Computed values

crystal	symmetry	case	theory	remark	result
BeZn4SeTe4	Imm2, #44	-	GGA-PBEsol	-	bulk modulus 55 GPa
Mo4TeSSe6	Cm	-	HSE06+D3(BJ)	-	formation energy -0.74 eV per atom
AuCuIn2O4 (gold copper indium oxide)	P-6m2, #187	at a pressure of 4 GPa	GGA-PBEsol	without LO-TO splitting	highest zone-center phonon frequency 715 cm⁻¹
palladium (Pd)	-	(111) biaxial strain, ε = +0.75%	GFN1-xTB (tight binding)	-	energy relative to the unstrained cell 0.648 meV/atom; mean in-plane stress, positive in tension 0.946 GPa
Li2CaSe2	P-3m1	-	PET-OMat-S (machine-learned potential)	-	bulk modulus 40 GPa
SrMgS2O8	R-3, #148	-	GGA-PBEsol	-	bulk modulus 60 GPa
Y4Fe4B3C	I4mm, #107	-	DFT-LDA	doubtful: the result may owe much to the strain of another method's geometry	net magnetic moment 0.40 μB per atom
MgY2ScAs (magnesium yttrium scandium arsenide)	P4/mmm, #123	-	GGA-PBEsol	-	bulk modulus 57 GPa
intermetallic BaY3Pd	Pm-3m, #221	-	AM05	-	calculated band gap 0.00 eV
SrCu3O4 (strontium copper oxide)	Cmmm, #65	uniaxial [010] strain of -1.5%	HSE06 hybrid DFT	doubtful	largest spin moment on one atom 0.649 μB
intermetallic MoPt5	Cmmm, #65	-	EAM (force field)	-	bulk modulus 246 GPa
In4BPSb4	R3m, #160	-	PET-OMAD-S (machine-learned potential)	-	elastic constant C44 18.90 GPa; Poisson's ratio (Hill average) 0.316; Vickers hardness (empirical estimate) 3.153 GPa; longitudinal speed of sound in a polycrystal 3.711 km/s; transverse speed of sound in a polycrystal 1.925 km/s; elastic Debye temperature 208.5 K